We ran GGA-PBEsol on monoclinic BInN4Sc2 (P2/m, No. 10) (remark: doubtful) and found that its average high-frequency dielectric constant is 8.197 and its n_avg (long-wavelength limit, mean over directions) is 2.863.